First-principles data

When amorphous Sn74Ga26 oxide is calculated with DFT (r2SCAN) (remark: a learned potential made the glass), the total dielectric constant (electronic + ionic) is 13.5. We ran DFT (r2SCAN) on non-crystalline Al$_{22.6}$Ba$_{17.3}$Mg$_{4.4}$O$_{55.7}$ (remark: a learned potential made the glass) and found that its total dielectric constant (electronic + ionic) is 12.2. When non-crystalline Si$_{23.6}$Mg$_{11.3}$B$_{2.6}$O$_{62.5}$ is calculated with DFT (r2SCAN) (remark: a learned potential made the glass), the total dielectric constant (electronic + ionic) is 5.70. When non-crystalline Zn$_{19.6}$In$_{11.1}$Sn$_{6.4}$Ga$_{5.5}$O$_{57.4}$ is calculated with DFT (r2SCAN) (remark: a learned potential made the glass), the total dielectric constant (electronic + ionic) is 14.8. When non-crystalline Zr$_{18.8}$La$_{8.6}$Si$_{6.9}$Ba$_{6.5}$O$_{36.1}$N$_{23.1}$ is calculated with DFT (r2SCAN) (remark: a learned potential made the glass), the total dielectric constant (electronic + ionic) is 20.0. We ran DFT (r2SCAN) on amorphous Hf82Al18 oxynitride with 14% N (remark: a learned potential made the glass) and found that its total dielectric constant (electronic + ionic) is 19.0. We ran DFT (r2SCAN) on amorphous Si60Al28Mg6P6 oxide (remark: a learned potential made the glass) and found that its total dielectric constant (electronic + ionic) is 4.45. When non-crystalline B$_{30.4}$Mg$_{9.6}$Si$_{3.5}$O$_{45.2}$N$_{11.3}$ is calculated with DFT (r2SCAN) (remark: a learned potential made the glass), the total dielectric constant (electronic + ionic) is 5.49. We ran DFT (r2SCAN) on amorphous Ge59W22Hf19 oxide (remark: a learned potential made the glass) and found that its total dielectric constant (electronic + ionic) is 7.64. We ran DFT (r2SCAN) on amorphous Hf50W27La23 oxide (remark: a learned potential made the glass) and found that its total dielectric constant (electronic + ionic) is 19.1. We ran DFT (r2SCAN) on non-crystalline Si$_{11.3}$Ti$_{2.3}$Te$_{19.7}$O$_{66.7}$ (remark: a learned potential made the glass) and found that its total dielectric constant (electronic + ionic) is 13.3. We ran DFT (r2SCAN) on non-crystalline Al$_{11.1}$Pb$_{9.6}$Te$_{17.7}$O$_{61.6}$ (remark: a learned potential made the glass) and found that its total dielectric constant (electronic + ionic) is 15.5. When amorphous Ta50Lu33Hf17 oxide is calculated with DFT (r2SCAN) (remark: a learned potential made the glass), the total dielectric constant (electronic + ionic) is 18.1. We ran DFT (r2SCAN) on amorphous Ge36Ag5Te59 (remark: a learned potential made the glass) and found that its total dielectric constant (electronic + ionic) is 31.7. When non-crystalline La$_{17.2}$Hf$_{7.8}$Y$_{6.7}$Si$_{5.6}$O$_{62.7}$ is calculated with DFT (r2SCAN) (remark: a learned potential made the glass), the total dielectric constant (electronic + ionic) is 19.5. We ran DFT (r2SCAN) on non-crystalline In$_{21.4}$Sn$_{9.9}$Zn$_{8.3}$O$_{60.3}$ (remark: a learned potential made the glass) and found that its total dielectric constant (electronic + ionic) is 14.8. We ran DFT (r2SCAN) on non-crystalline SiC:H (31 at.% Si, 51 at.% C and 18 at.% H, mass density 2.512 g cm⁻³) (remark: a learned potential made the glass) and found that its total dielectric constant (electronic + ionic) is 9.46. When non-crystalline gallium-germanium-sulfur (19 at.% Ga, 27 at.% Ge and 54 at.% S) is calculated with DFT (r2SCAN) (remark: a learned potential made the glass), the total dielectric constant (electronic + ionic) is 15.5. When non-crystalline Zr$_{22.7}$Hf$_{5.7}$Al$_{4.3}$Si$_{2.8}$O$_{56.2}$N$_{8.4}$ is calculated with DFT (r2SCAN) (remark: a learned potential made the glass), the total dielectric constant (electronic + ionic) is 19.4. When non-crystalline Zr$_{31}$Al$_{4.6}$O$_{55.4}$N$_{9}$ is calculated with DFT (r2SCAN) (remark: a learned potential made the glass), the total dielectric constant (electronic + ionic) is 26.0. When non-crystalline Si$_{23.6}$P$_{8.3}$O$_{68.1}$ is calculated with DFT (r2SCAN) (remark: a learned potential made the glass), the total dielectric constant (electronic + ionic) is 4.19. When non-crystalline Al$_{14}$Sc$_{12.9}$Hf$_{11}$O$_{62.2}$ is calculated with DFT (r2SCAN) (remark: a learned potential made the glass), the total dielectric constant (electronic + ionic) is 15.9. We ran DFT (r2SCAN) on non-crystalline Zr$_{34.2}$La$_{3.8}$O$_{37.8}$N$_{24.2}$ (remark: a learned potential made the glass) and found that its total dielectric constant (electronic + ionic) is 28.4. We ran DFT (r2SCAN) on non-crystalline Si:H (57 at.% Si and 43 at.% H, mass density 1.790 g cm⁻³) (remark: a learned potential made the glass) and found that its total dielectric constant (electronic + ionic) is 9.03.